{"compound": "ferroelectric orthorhombic hafnium oxide", "system": "substitutional La impurity at the Hf site, spin-polarized, total moment 1 μB at charge state 0 and 0 μB at charge state -1", "method": "hybrid DFT (HSE06)", "remark": "the same atoms are lower as another defect; such energies were too low in their lab check", "vertical optical emission energy, conduction band to defect, charge 0 before capture [eV]": 3.78, "vertical optical transition energy for hole ionization at q = 0 [eV]": 2.31}
{"compound": "Y in place of Hf at the 180° domain wall on (010) in polar orthorhombic (Pca21) HfO2", "system": "with the tetragonal pattern kept and the polar layers in register, at -2% biaxial strain across the polar axis, charge -1, defect at (0, 0, 0) of the non-polar parent's cell, one defect per 52 Å² of wall, wall moving with oxygen staying in its cation tetrahedron", "method": "r²SCAN on r²SCAN+rVV10 geometries", "remark": "not checked against measurements", "domain-wall motion barrier without the defect, for the same wall area [eV]": 0.190}
{"compound": "Zr(NMe2)4 adsorbed on bare wurtzite ZnO(10-10)", "system": "molecular adsorption, coverage 0.54 nm⁻²", "method": "r²SCAN+rVV10", "shortest interfacial Zr-O bond, adsorbate Zr to substrate O [Å]": 2.18, "shortest interfacial N-Zn bond, adsorbate N to substrate Zn [Å]": 2.01, "largest change in Zr–N bond distance upon adsorption [Å]": 0.343, "largest change in C–N bond distance upon adsorption [Å]": 0.035, "largest change in C–H bond distance upon adsorption [Å]": -0.018}
{"compound": "β-Si3N4", "space_group": "P63/m", "system": "Tc on Si's site, charge +2, spin 1/2, about Cs symmetry, nucleus: Tc with 4 N at 1.82 to 1.85 Å, part of the defect and with the most spin", "method": "r²SCAN on HSE06 geometries", "remark": "not checked against measurements", "quadrupole coupling constant C_Q of ⁹⁹Tc [MHz]": 14.5}
{"compound": "O vacancy with one H inside, in amorphous InLaO (cation ratio In:La = 5:1)", "system": "n = 5 electron-trap sites, E_F = E_CBM", "method": "DFT (r2SCAN)", "remark": "a learned potential made the glass; not checked against measurements", "proportion of sites with a stable charge of +1 [%]": 100}
{"compound": "IGZO (InGaZnO4)", "space_group": "P2/m", "system": "substitutional Co impurity at the Ga site, Ga and Zn ordered in rows, charge -1, spin 3/2, about Cs symmetry, nucleus: O with 2 Zn at 1.94 Å, 1 Co at 2.00 Å and 1 Ga at 2.01 Å, 2.0 Å from the atom with the most spin", "method": "hybrid DFT (HSE06)", "smallest-magnitude principal value of the ¹⁷O hyperfine tensor [MHz]": -9.32, "¹⁷O HFC principal value A_ii (second largest in magnitude) [MHz]": -11.4, "oxygen-17 hyperfine interaction tensor eigenvalue farthest from zero [MHz]": -17.7, "core-polarization contribution to the ¹⁷O isotropic hyperfine coupling constant [MHz]": 2.14}
{"compound": "rutile titanium dioxide", "system": "substitutional Mn impurity at the Ti site, charge -2, spin 5/2, about D2h symmetry", "method": "PBEsol on HSE06 geometries", "total manganese spin population [electrons]": 4.19, "total oxygen spin population [electrons]": 0.28, "total titanium spin population [electrons]": 0.53}
{"compound": "C replacing O, plus added H, near the interface of an amorphous SiO2 layer on amorphous InGaZnO4", "system": "at a depth of 6.7 Å in amorphous InGaZnO4 from interface 2", "method": "hybrid DFT (HSE06)", "remark": "one site in one model; this method missed its lab check", "isotropic hyperfine constant a_iso for C-13 on the atom carrying the most spin, charge state +4 [MHz]": 111.5}
{"compound": "a-In–Ga–Zn–O with cation ratio In:Ga:Zn = 2:3:1", "system": "O atom (bonded to 1 In and 2 Ga; 3.63 Å from the defect) at an O vacancy holding two H (charge +2; as one H on metal and a hydroxyl; the missing O was bonded to 1 In and 2 Ga; nearest metals Ga at 1.8 Å, In at 2.2 Å, Ga at 2.5 Å, Ga at 3.4 Å and Ga at 3.8 Å)", "method": "LAK on r²SCAN geometries", "remark": "such values missed their lab check; a learned potential made the glass", "C_Q (e²qQ/h) of ¹⁷O [MHz]": 4.10}
{"compound": "HfZrO4", "space_group": "P21", "system": "Er on Zr's site, an ordered alloy", "method": "DD-RSH-CAM", "nearest-neighbour Er–O distance, charge state +1 [Å]": 2.20, "erbium displacement from the lattice site in the +1 charge state [Å]": 0.07, "nearest-neighbour Er–O distance, charge state -1 [Å]": 2.16, "erbium displacement from the lattice site in the -1 charge state [Å]": 0.04}
{"compound": "Al/P co-substituted Hf0.5Zr0.5O2 (monoclinic, P21/c) with cation fractions of 6.25% and 6.25%, respectively", "system": "cell and ions relaxed to zero stress, single Hf14Zr14Al2P2O64 SQS cell", "method": "DFT (r2SCAN)", "remark": "a more distorted form of the stress-free monoclinic phase is lower", "tr(ε^S)/3 (static, relative)": 17.9, "lowest principal static dielectric constant at constant strain": 15.4, "intermediate principal static κ at fixed strain": 17.8, "highest principal component of the static clamped-strain permittivity": 20.6}
{"compound": "clean (110) surface of In0.5Ga0.5As", "system": "surface As atom (bonded to 2 Ga and In, and to Ga of the adsorbate; 0.4 Å below the adsorbate-free surface's top heavy atom) beside reacted GaMe3 (split into C2H6Ga (on As) and CH3 (on Ga)), 0.69 nm⁻² coverage", "method": "HSE06 ΔSCF on r²SCAN+rVV10 geometries", "remark": "its lab check passed, but had no case like this; the alloy is an ordered stand-in; its calibration, in a metal, may not carry over; other products may be lower", "As 3d5/2 BE (vs. E_vac of the adsorbate-free surface, one-point calibration to experiment) [eV]": 45.73}
{"compound": "low-density SiO2 glass", "system": "reaction Si-O + H2 → Si-H + H-O of one molecule with one Si-O bond, lowest among the bonds of this kind examined", "method": "rev-vdW-DF2 on r²SCAN+rVV10 geometries", "remark": "the same calculation in r2SCAN+rVV10 missed its lab check on reaction energies; the glass is a bond-switching model", "ΔE_rxn (vs. free molecule + empty glass, negative = favourable) [eV]": 0.55}
{"compound": "adsorbate-free Al(111)", "system": "O atom (in C4O4W; bonded to C; one of 4 alike) of the adsorbed product of the step W(CO)5* → W(CO)4* + CO* (earlier: W(CO)6 dissociates at its bond to CO), 0.91 nm⁻² coverage", "method": "r²SCAN on r²SCAN+rVV10 geometries", "remark": "the product may have lower forms; a charge-transfer final state, so the main line may lie higher", "Bader charge on core-ionised O, counting the hole's positive charge [e]": -0.73, "screening electrons gained by the adsorbate with the core hole (Bader count, which overstates charge transfer)": 0.96}
{"compound": "third transition state in the aqueous oxidation of the Ge-Ge bond of Ge(OH)F2-GeH3 (a cluster model of germanium) by peracetic acid", "system": "3 further explicit waters, etchant at 1 mol/L, multistep oxidation; at this point: Ge-O forms, O-O breaks and 2 H transfers", "method": "B3LYP-D4/C-PCM", "Ge–Ge distance to the leaving group [Å]": 4.865, "imaginary frequency magnitude [cm⁻¹]": 447, "Ge···O distance for the bond being formed [Å]": 2.400, "∠(forming bond, bond to LG) [degrees]": 51}
{"compound": "NbC", "space_group": "Fm-3m", "system": "Au on Nb's site", "method": "optB86b-vdW on r²SCAN geometries", "remark": "not checked against measurements", "heat of solution of gold (references: bulk Au and bulk Nb) [eV]": 6.73}
{"compound": "first intermediate in the aqueous cleavage of the Si-N bond of Si(NH2)(OH)2-N(SiH3)2 (a cluster model of silicon nitride) by HO2⁻ (keeping its O-O bond)", "system": "3 further explicit waters, etchant at 1 mol/L, associative path; at this point: adduct", "method": "B3LYP-D4/C-PCM", "length of the Si–N bond to the leaving group [Å]": 1.780}
{"compound": "reaction Cu(P(CH3)3)(acac)* → Cu(CH3C(O)CHC(CH2)O)(P(CH3)3)* + H* on Al-terminated θ-CuAl2(001) precovered with 15.9 Al per nm²", "system": "1.83 nm² cell, acac: acetylacetonate", "method": "rev-vdW-DF2", "remark": "this method missed its lab check on clean surfaces' barriers; an adsorbed state may be short-lived; the surface itself rearranges", "reaction barrier measured from the adsorbed reactant [eV]": 1.18}
{"compound": "ruthenium (Ru)", "space_group": "P63/mmc", "system": "randomly distributed Nb_Ru substitutional defects, 3.1 defects per 100 lattice sites, static lattice, directionally averaged", "method": "r²SCAN + Kubo-Greenwood on PBEsol geometries", "ρ_0 [μΩ-cm]": 7.7, "residual resistivity per unit defect concentration [μΩ cm per % of sites]": 2.5}
{"compound": "amorphous Ga-Zn oxide (Ga:Zn = 1:5)", "system": "Zn atom (neighbours O at 1.90, 1.92, 1.92 and 2.03 Å; nearest metal Zn at 2.88 Å; 2.3 Å from the defect) at interstitial H (charge +1; as a hydroxyl; nearest metals Zn at 2.3 Å, Zn at 2.3 Å, Zn at 2.4 Å, Zn at 2.6 Å and Zn at 2.9 Å)", "method": "LAK on r²SCAN geometries", "remark": "such values missed their lab check; a learned potential made the glass", "zinc-67 quadrupolar coupling C_Q [MHz]": 22.9, "asymmetry parameter η of the electric field gradient tensor": 0.50}
{"compound": "wurtzite GaN", "space_group": "P63mc", "system": "Ca on Ga's site next to Cd on Ga's site, in its lowest form at each charge", "method": "DD-r²SCAN", "remark": "the spin is unsure; not checked against measurements", "acceptor ionization energy (0/-1) [eV]": 0.69, "pressure coefficient of the (0/-1) transition level relative to the valence band maximum [meV/GPa]": -2, "pressure coefficient of the (0/-1) transition level relative to the conduction band, as depth below the CBM [meV/GPa]": 40}
{"compound": "F_N at the 180° domain wall parallel to (21-30) in hexagonal wurtzite GaN", "system": "an IDB* broken by a kink at every 2.5 cells, which steps forward by shifting these kinks along, carrying one defect of charge +2 on every 87 Å² of wall", "method": "r²SCAN on r²SCAN+rVV10 geometries", "remark": "not checked against measurements; uncorrected for its images' field, which can attract the wall", "easier-direction activation barrier for a domain-wall step across the defect [eV]": 0.717, "barrier to the wall stepping through the defect in the less favorable direction [eV]": 0.724, "overall migration barrier of the domain wall past the defect in the easier direction [eV]": 1.482, "highest overall energy barrier for domain-wall motion past the defect in the harder direction [eV]": 1.576}
{"compound": "hydroxylated monoclinic ZrO2(-111) surface (4.5 bridging OH/nm²)", "system": "C atom (bonded to 3 H and Hf) of intact adsorbed Hf(MeCp)2Me(OMe), 0.75 nm⁻² coverage", "method": "HSE06 ΔSCF on r²SCAN+rVV10 geometries", "remark": "its lab check passed, but had no case like this", "C 1s BE (vs. E_vac of the adsorbate-free surface, one-point calibration to experiment) [eV]": 287.68}
{"compound": "reaction Ni(tmeda)Cl2* + H* → Ni(tmeda)Cl* + HCl* on Ni/Si-terminated NiSi(010) (axes b < a < c)", "system": "tmeda: tetramethylethylenediamine", "method": "r²SCAN+rVV10//rev-vdW-DF2", "remark": "this method puts whole depositions too far uphill", "Δ_rE for separately adsorbed species [eV]": 1.01}
{"compound": "a-In–Ga–Zn–O with cation ratio In:Ga:Zn = 1:3:6", "system": "O atom (bonded to 2 In and 2 Zn; 2.44 Å from the defect) at interstitial H (charge -1; as a hydroxyl; nearest metals Zn at 2.6 Å, Zn at 2.6 Å, Zn at 2.6 Å, Ga at 2.7 Å and Zn at 2.7 Å)", "method": "DFT (r2SCAN)", "remark": "such values missed their lab check; a learned potential made the glass; metals trap two of the electrons, and in HSE06 such forms are almost never as stable as charge +1; includes a lasting rearrangement of the glass", "C_Q (e²qQ/h) of ¹⁷O [MHz]": 3.89, "asymmetry parameter η of the electric field gradient tensor": 0.29}
{"compound": "monoclinic gallium oxide", "system": "substitutional Li impurity at the Ga site, charge 0, spin 1, on the Ga site with 4 O at a mean 1.84 Å, about C1 symmetry, nucleus: O with 3 Ga at 1.85 to 1.93 Å, 2.72 Å from the atom with the most spin", "method": "hybrid DFT (HSE06)", "atomic p spin population ρ_p (PAW sphere) [electrons]": 0.037}
{"compound": "Rh(acac)(CO)2_ad → Rh(CH3C(O)CHC(CH2)O)(CO)2_ad + H_ad on rhodium (211) bearing 5.6 preadsorbed CH3 per nm²", "system": "1.78 nm² cell, acac: acetylacetonate", "method": "r²SCAN+rVV10//rev-vdW-DF2", "remark": "the same calculation in rev-vdW-DF2 missed its lab check on clean surfaces' barriers; the slab's lower magnetic state isn't used; it binds differently on the clean surface", "ΔΔE_TS (covered − clean, each vs. gas phase) [eV]": 1.77}
{"compound": "the reaction CoH(PF3)4* + H* → Co(PF3)4* + H2* on Co/Si-terminated CoSi(100) precovered with 10.2 H per nm²", "system": "1.56 nm² cell", "method": "RPBE//rev-vdW-DF2", "remark": "the clean surface's cell may differ in width", "ΔΔE_TS (covered − clean, each vs. gas phase) [eV]": 0.65}
{"compound": "amorphous In-Zn mixed oxide with a molar In-to-Zn ratio of 1:3", "system": "Zn atom (bonded to 4 O; 3.93 Å from the defect) at two interstitial H from a split H2 (charge 0; as one H on metal and a hydroxyl; the metals nearest to either H are Zn at 1.6 Å, Zn at 1.7 Å, Zn at 2.5 Å, Zn at 2.5 Å and In at 2.7 Å)", "method": "LAK on r²SCAN geometries", "remark": "such values missed their lab check; a learned potential made the glass; includes a lasting rearrangement of the glass", "zinc-67 quadrupolar coupling C_Q [MHz]": -16.0}
{"compound": "gaseous Zn(C17H32N3)2 (C17H32N3 has SMILES CCN(CC)C(=NC1CCCCC1)[N-]C1CCCCC1)", "system": "from the crystal with space group P21/c, Z = 4 per primitive cell", "method": "rev-vdW-DF2", "dipole moment [D]": 0.58, "mean Zn-N bond length [Å]": 2.039}
{"compound": "OH/H-terminated Ge(100)-(2×1), one OH and one H per dimer with the OH all on one side of the row, with 3.1 OH per nm² replaced by F", "system": "reaction OH(surface) + HF(g) → F(surface) + H2O(g), 1.28 nm² supercell", "method": "rev-vdW-DF2//r²SCAN+rVV10", "remark": "r2SCAN+rVV10 missed its lab check on metals", "average reaction energy from zero to this coverage [eV]": -0.27, "coverage-averaged reaction energy, 2.3 nm⁻² → this coverage [eV]": -0.30}
{"compound": "the third transition state in the aqueous cleavage of the Si-N bond of Si(OH)3-NHSi(OH)3 (a cluster model of silicon nitride) by F⁻ with NH4⁺", "system": "3 further explicit waters, etchant at 1 mol/L, its parts already together, associative path; at this point: Si-N breaks", "method": "ωB97M-V/SMD//B3LYP-D4", "Wiberg bond order between the central Si and the leaving N": 0.22, "IAO partial charge of the central Si [e]": 1.93, "charge of the departing N atom in the intrinsic atomic orbital basis [e]": -0.99}